Simulation summary

HSE06 on r2SCAN geometries predicts that a Ga atom (bonded to 5 O; 3.81 Å from the defect) at an O vacancy holding two H (charge 0; as two H on metals; the missing O was bonded to 4 In; nearest metals In at 2.1 Å, In at 2.2 Å, In at 2.6 Å, In at 2.6 Å and In at 3.3 Å) in a-InGaZnO (In:Ga:Zn = 4:2:3) (remark: such values missed their lab check; a learned potential made the glass) has a C_Q (e²qQ/h) of ⁷¹Ga of -20.9 MHz.
LAK on r2SCAN geometries gives interstitial H (charge 0; as H on metal; nearest metals Zn at 1.8 Å, Zn at 1.8 Å, In at 2.9 Å, In at 3.0 Å and Zn at 3.2 Å) in amorphous In-Zn oxide (In:Zn = 1:1) (remark: not checked against measurements; a learned potential made the glass; the structure isn't a minimum in HSE06; this form is never the stable one in HSE06) an RMS field spread σB of the whole In, Ga and H EPR hyperfine pattern about its center of gravity of 16.7 mT, a root-mean-square width of the entire electron spin resonance spectrum arising from indium, gallium and hydrogen hyperfine interactions (neglecting the nucleus that broadens it most) of 10.5 mT and a participation ratio P of the spin distribution (~160-atom cell, whole cell = 1) of 0.056.
scalar-relativistic r2SCAN predicts that an isolated pair of neutral Be and V atoms (lowest electronic state found) has a highest occupied orbital eigenvalue εH at 0.3 Å of -4.60 eV, a highest occupied orbital eigenvalue εH at 0.35 Å of -4.64 eV, a highest occupied orbital eigenvalue εH at 0.4 Å of -4.64 eV, a highest occupied orbital eigenvalue εH at 0.45 Å of -3.87 eV, a highest occupied orbital eigenvalue εH at 0.5 Å of -3.27 eV and a highest occupied orbital eigenvalue εH at 0.6 Å of -2.70 eV.
HSE06-D3(BJ)//r2SCAN+rVV10 predicts that the reaction O-[C4H12NSi]* + MoO2Br2 → O-MoOBr2(O[C4H12NSi])* at a full inhibitor layer of bis(dimethylamino)dimethylsilane (bound by SiMe2(NMe2)2 + H* → SiC4H12N* + C2H7N; 2.1 per nm²), less one molecule per cell, on amorphous SiO2 with 4.1 OH per nm² (1.45 nm² cell) (remark: not checked against measurements; one patch of a glass that a learned potential made; the reference layer relaxed to a lower form; the slab has a lower form) has a reaction energy from the separated reactants to the adsorbed products of -0.61 eV.